First-principles data

Au12Mg3Mn (P4/mmm, tetragonal)
functional: r2SCAN
states at the Fermi level: 0.28 per eV per atom

Sc2TiIr3 (Cmmm)
functional: r2SCAN
states at the Fermi level: 0.58 per eV per atom

BNbNi (Cmcm, orthorhombic)
functional: r2SCAN
states at the Fermi level: 0.41 per eV per atom

Ta3WS8 (Imm2)
functional: r2SCAN+rVV10
states at the Fermi level: 0.21 per eV per atom